First-principles data

1. tetragonal (P42/nmc) HfO2 co-doped with 3.12 at.% Y and 3.12 at.% V (cation basis), 0 GPa, Hf30YVO64 quasirandom supercell, single configuration: r2SCAN+rVV10 (remark: the tetragonal cell is distorted, and is tetragonal only on average) mean Bader charge of Y 2.26 e, mean Bader charge of Hf 2.74 e, mean Bader charge of V 2.32 e, mean Bader charge of O -1.35 e
2. Y,V co-doped antipolar orthorhombic Pbca ZrO2 with 9.38% Y and 9.38% V on the cation sites, 0 GPa, Zr26Y3V3O64 quasirandom supercell, single configuration: r2SCAN+rVV10 mean Bader charge of Y 2.25 e, mean Bader charge of Zr 2.68 e, mean Bader charge of V 2.34 e, mean Bader charge of O -1.30 e
3. antipolar orthorhombic Pbca HfO2 with an yttrium cation fraction of 6.25% and a compensating oxygen-vacancy concentration of 1.56% of O sites, coherent with the (111) plane of the polar phase at +1% biaxial strain, in its own most stable orientation, one SQS supercell (Hf30Y2O63): r2SCAN+rVV10 mean Bader charge of Y 2.26 e, mean Bader charge of Hf 2.73 e, mean Bader charge of O -1.37 e
4. t-phase Hf0.75Zr0.25O2 (P42/nmc) with 12.5% Y (cation-site basis) and 3.12% compensating O vacancies (O-site basis), 0 GPa, Hf21Zr7Y4O62 quasirandom supercell, single configuration: r2SCAN+rVV10 mean Bader charge of Y 2.26 e, mean Bader charge of Hf 2.73 e, mean Bader charge of Zr 2.70 e, mean Bader charge of O -1.38 e